Computed values

Ag (space group No. 225), Pd_Ag | LAK + defect scattering theory | specific residual resistivity (dilute limit) 0.357 μΩ cm per at.%
(111) face of Si with one Si–H bond per top-layer atom, ordered monolayer of the alkyne C8H6 (Si-H* + R-C≡CH → Si-CH=CHR*, R = phenyl), 5.21 molecules per nm², 2 per cell | rev-vdW-DF2 (remark: this kind of calculation missed its lab check) | adlayer thickness from the outermost atom of the uncoated surface to that of the adsorbates, disregarding hydrogen 6.9 Å
4H-SiC, Ga_C, on the 2b site with 4 Si neighbours at a mean 1.88 Å, in the growth that favours it most, with chemical potentials relative to the elements of 0 eV for Ga and -0.59 eV for C | r²SCAN with HSE06 band edges (remark: not converged with the cell's size; the defect may not keep this charge in a larger cell; an unsure finite-size correction; not checked against measurements) | formation energy in the +5 charge state with the Fermi level at the valence band maximum 4.74 eV | formation energy in the +4 charge state with the Fermi level at the valence band maximum 4.22 eV
the gas-phase dissociative electron attachment e⁻ + HfF3(NH2) → HfF2(NH2)⁻ + F | PBE0-D3(BJ)//ωB97X-D3(BJ) (remark: not checked against measurements) | minimum energy thermochemically required for the reaction at 0 K 6.06 eV
Ru(0001)-p(2×2)-O (θ = 1/4, hcp sites), surface Ru atom (bonded to O and 9 Ru, and to O of the adsorbate; 1.1 Å below the adsorbate-free surface's top heavy atom; one of 2 alike) beside intact adsorbed MoO2Cl2, coverage 0.99 per nm² | r²SCAN on r²SCAN+rVV10 geometries (remark: at best metastable, as a reacted form is lower) | ground-state Bader charge of Ru 0.43 e | Ru Bader charge (core-hole state, incl. hole charge) 0.09 e
the reaction Al(Cp)* → Al* + (Cp)* on Al-terminated γ-TiAl(110) | RPBE//rev-vdW-DF2 (remark: may include the slab's own magnetism) | ETS − EIS, with the adsorbed reactant as initial state 1.15 eV | apparent activation barrier, referenced to the gas-phase reactant -0.24 eV
NbC (space group No. 225), migration of the Al interstitial | RPBE on r²SCAN geometries (remark: not checked against measurements; the ideal crystal is unstable in this method) | migration barrier in all three dimensions 2.34 eV | dissolution energy of Al at the rate-limiting saddle point (reference: bulk aluminum) 9.08 eV
a free-standing (11-20) film of 6 cation layers cut from α (corundum, R-3c) Al2O3, indexed on a 4.8 × 4.8 × 13.0 Å cell, with 2 × (O replaced by NH) on each face per 36 Å² cell | one-shot HSE06 on r²SCAN+rVV10 orbitals and geometries (remark: not checked against measurements) | surface energy (mean of both faces, relative to the crystal and free NH3 and H2O at 0 K) 2.8 J/m² | energy relative to the bulk α (corundum, R-3c) phase and free NH3 and H2O at 0 K 518.7 meV per cation | reaction energy relative to the bare film per O replaced by NH, with NH₃ consumed and H₂O released (negative if favorable) 0.753 eV
oxygen-deficient antipolar Pbca Hf₀.₅Zr₀.₅O₂ with cation fractions of 12.5% Al and 6.25% Ge compensated by vacancies at 3.12% of the oxygen positions, stress-free, one quasi-random Hf13Zr13Al4Ge2O62 cell | r²SCAN+rVV10 (remark: not checked against measurements; the polar phase is strongly distorted) | relative energy (polar Pca2_1 phase = 0) 2.9 meV per formula unit
bare wurtzite ZnO(10-10), ordered monolayer of the thiol C8H18S (R-SH → RS* + H*, R = octyl, H* on a surface anion), 4.47 molecules per nm², 3 per cell | r²SCAN+rVV10 on rev-vdW-DF2 geometries (remark: this kind of calculation missed its lab check; such changes were mostly too negative) | Φ_coated − Φ_uncoated (step in E_vac at zero band bending) -0.60 eV
gas-phase reaction BH2(SiH3) → BH(SiH3) + H | PBE0-D3(BJ) | initial-state B-H bond length for the ligand that is lost 1.195 Å | total Wiberg-Mayer bond order to the dissociating ligand 0.99 | relaxed force constant of the breaking bond 373 N/m | sum of Bader atomic charges over the leaving ligand in the reactant -0.62 e | electronic bond dissociation energy without fragment relaxation 436 kJ/mol
amorphous WO₃ with 4.1 OH/nm² (model of the native oxide on W), reaction O-H* + Ru(tmm)(CO)3 → O-Ru(CO)3(tmm·H)* (Ru(tmm)(CO)3 = tricarbonyl(trimethylenemethane)ruthenium) at a full inhibitor layer of (dimethylamino)trimethylsilane (bound by SiMe3(NMe2) + H* → SiC3H9* + C2H7N; 2.7 per nm²), 1.46 nm² cell | r²SCAN+rVV10 (remark: one patch of a glass that a learned potential made) | transition-state Bader charge of the reacting O atom -1.02 e | transition-state Bader charge of the reacting H atom 0.10 e | transition-state Bader charge of the reacting Ru atom 0.99 e | transition-state Bader charge of the reacting C atom 0.00 e
Al (space group No. 225), phosphorus atoms randomly occupying aluminum lattice sites, 2.9 per 100 lattice sites | LDA on PBEsol geometries | density of states at the Fermi level 0.40 states/(eV atom)
substitutional defect Cl_O in an unsupported BiOCl sheet one monolayer thick | rev-vdW-DF2 | stable charge state at midgap Fermi level 1 e
non-crystalline In-Zn oxide of metal composition In:Zn = 1:3, O atom (bonded to 3 Zn; 3.32 Å from the defect) at interstitial H (charge -1; as H on metal; nearest metals Zn at 1.7 Å, Zn at 1.7 Å, Zn at 2.6 Å, Zn at 2.6 Å and Zn at 2.7 Å) | LAK on r²SCAN geometries (remark: such values missed their lab check; a learned potential made the glass; usually not the lowest form at this charge; the sign means little, as η is near 1) | ¹⁷O quadrupole coupling C_Q (eQV_zz/h) -3.85 MHz
methylated amorphous SiO2 (a model of SiOCH), with 2.8 Si-CH3 and 1.4 OH per nm², (2,4-dimethylpentadienyl)(ethylcyclopentadienyl)ruthenium adsorbed, 1.45 nm² cell, gas at 10 Pa | transition-state theory on r²SCAN+rVV10 (remark: not checked against measurements; one patch of a glass that a learned potential made; the slab may have a lower form) | log10(equilibrium coverage) of the molecularly adsorbed species at 250 °C, as a fraction of sites and with reactions neglected -6.0